Computed values

Calculations on the recoil ejection of F from the surface of AlN(0001), with NH2 on three in four of the top Al atoms and NH3 on the rest, then modified (NH2 replaced by F: 1.0 per nm²) (kick along the outward normal to the F atom, which has 1 F-Al bond to the surface and lies 0.80 Å below the highest atom, 1.00 nm² cell at 0 K, one trajectory after a recoil of 9.106 eV) with r2SCAN molecular dynamics yield a rise of the F (at 5.73 fs) of 0.54 Å, a rise of the F (at 11.92 fs) of 1.07 Å, a rise of the F (at 17.45 fs) of 1.52 Å, a rise of the F (at 24.54 fs) of 2.06 Å, a rise of the F (at 30.85 fs) of 2.51 Å and a rise of the F (at 38.91 fs) of 3.04 Å. With r2SCAN molecular dynamics, we obtain for the recoil ejection of F from the surface of initially bare Cu(111), then modified (added F: 9.1 per nm²) (kick along the outward normal to the F atom, which has 3 F-Cu bonds to the surface and is outermost, 0.66 nm² cell at 0 K, one trajectory after a recoil of 4.12 eV) a rise of the F (at 8.55 fs) of 0.53 Å, a rise of the F (at 19.05 fs) of 1.06 Å, a rise of the F (at 33.12 fs) of 1.58 Å, a rise of the F (at 47.94 fs) of 2.02 Å and a rise of the F (at 67.54 fs) of 2.53 Å. Calculations on the recoil ejection of F from the surface of a-HfO2 carrying 6.7 OH nm⁻², 3.3 nm⁻² of which were then replaced by F (kick along the outward normal to the F atom, which has 2 F-Hf bonds to the surface and lies 1.93 Å below the highest atom, 1.19 nm² cell at 0 K, one trajectory after a recoil of 9.932 eV) with r2SCAN molecular dynamics (remark: the fragment may still share charge with the slab where its flight was stopped; a learned potential made the glass) yield a rise of the F (at 5.42 fs) of 0.54 Å, a rise of the F (at 11.14 fs) of 1.08 Å, a rise of the F (at 16.38 fs) of 1.52 Å, a rise of the F (at 23.51 fs) of 2.05 Å, a rise of the F (at 31.67 fs) of 2.58 Å and a rise of the F (at 39.13 fs) of 3.02 Å.